formula	space group	method	result
Al1 As2 Ni7 Sn2	I4/mmm, no. 139	r2SCAN meta-GGA	ω_p 4.17 eV; r.m.s. Fermi speed 5.05 ×10⁵ m/s; ρ_0 × λ 15.8 ×10⁻¹⁶ Ω m²; lowest Drude plasma frequency 2.79 eV; largest principal plasma frequency 4.71 eV; electrical resistivity times electron mean free path (ρ·λ) for transport along the best axis 12.6 ×10⁻¹⁶ Ω m²
Al1 La3 Pd3	Cmcm, no. 63	r2SCAN meta-GGA	ω_p 2.79 eV; r.m.s. Fermi speed 2.99 ×10⁵ m/s; ρ_0 × λ 21.1 ×10⁻¹⁶ Ω m²; lowest Drude plasma frequency 2.10 eV; largest principal plasma frequency 3.50 eV; electrical resistivity times electron mean free path (ρ·λ) for transport along the best axis 14.1 ×10⁻¹⁶ Ω m²
Ca1 N1 Sr1	R3m, no. 160	r2SCAN+rVV10	ω_p 2.72 eV; r.m.s. Fermi speed 5.20 ×10⁵ m/s; ρ_0 × λ 34.5 ×10⁻¹⁶ Ω m²; lowest Drude plasma frequency 0.94 eV; largest principal plasma frequency 3.27 eV; electrical resistivity times electron mean free path (ρ·λ) for transport along the best axis 23.9 ×10⁻¹⁶ Ω m²
Ir1 Pt1 Se4	P2/m, no. 10	r2SCAN+rVV10	ω_p 3.69 eV; r.m.s. Fermi speed 6.45 ×10⁵ m/s; ρ_0 × λ 24.2 ×10⁻¹⁶ Ω m²; lowest Drude plasma frequency 2.95 eV; largest principal plasma frequency 4.04 eV; electrical resistivity times electron mean free path (ρ·λ) for transport along the best axis 20.4 ×10⁻¹⁶ Ω m²
Ir5In6	Immm	r2SCAN meta-GGA	ω_p 4.11 eV; r.m.s. Fermi speed 5.89 ×10⁵ m/s; ρ_0 × λ 19.6 ×10⁻¹⁶ Ω m²; lowest Drude plasma frequency 3.05 eV; largest principal plasma frequency 5.26 eV; electrical resistivity times electron mean free path (ρ·λ) for transport along the best axis 11.5 ×10⁻¹⁶ Ω m²
Ni2 Ru1 Sc8	C2/m, no. 12	r2SCAN meta-GGA	ω_p 2.11 eV; r.m.s. Fermi speed 1.68 ×10⁵ m/s; ρ_0 × λ 20.4 ×10⁻¹⁶ Ω m²; lowest Drude plasma frequency 1.58 eV; largest principal plasma frequency 2.68 eV; electrical resistivity times electron mean free path (ρ·λ) for transport along the best axis 13.0 ×10⁻¹⁶ Ω m²
Bi1 La8 Sb5	I-4, no. 82	r2SCAN+rVV10	ω_p 1.83 eV; r.m.s. Fermi speed 1.94 ×10⁵ m/s; ρ_0 × λ 30.3 ×10⁻¹⁶ Ω m²; lowest Drude plasma frequency 1.81 eV; largest principal plasma frequency 1.86 eV; electrical resistivity times electron mean free path (ρ·λ) for transport along the best axis 29.9 ×10⁻¹⁶ Ω m²
Ca2 Pt1	P-62m, no. 189	r2SCAN meta-GGA	ω_p 2.40 eV; r.m.s. Fermi speed 3.86 ×10⁵ m/s; ρ_0 × λ 35.8 ×10⁻¹⁶ Ω m²; lowest Drude plasma frequency 2.36 eV; largest principal plasma frequency 2.46 eV; electrical resistivity times electron mean free path (ρ·λ) for transport along the best axis 33.4 ×10⁻¹⁶ Ω m²
HfCd	P4/nmm	r2SCAN meta-GGA	ω_p 4.64 eV; r.m.s. Fermi speed 5.97 ×10⁵ m/s; ρ_0 × λ 15.6 ×10⁻¹⁶ Ω m²; lowest Drude plasma frequency 4.10 eV; largest principal plasma frequency 4.89 eV; electrical resistivity times electron mean free path (ρ·λ) for transport along the best axis 14.3 ×10⁻¹⁶ Ω m²
Al11 La1 Ni1	C2/m, no. 12	r2SCAN meta-GGA	ω_p 5.82 eV; r.m.s. Fermi speed 7.12 ×10⁵ m/s; ρ_0 × λ 11.2 ×10⁻¹⁶ Ω m²; lowest Drude plasma frequency 4.87 eV; largest principal plasma frequency 6.68 eV; electrical resistivity times electron mean free path (ρ·λ) for transport along the best axis 8.89 ×10⁻¹⁶ Ω m²
ordered CaGe0.5Si0.5	Amm2, no. 38	r2SCAN meta-GGA	ω_p 2.75 eV; r.m.s. Fermi speed 4.53 ×10⁵ m/s; ρ_0 × λ 31.6 ×10⁻¹⁶ Ω m²; lowest Drude plasma frequency 1.99 eV; largest principal plasma frequency 3.29 eV; electrical resistivity times electron mean free path (ρ·λ) for transport along the best axis 22.4 ×10⁻¹⁶ Ω m²
Bi3 Pr4	I-43d, no. 220	r2SCAN+rVV10	ω_p 1.46 eV; r.m.s. Fermi speed 1.72 ×10⁵ m/s; ρ_0 × λ 45.7 ×10⁻¹⁶ Ω m²; transport spin polarisation 23 %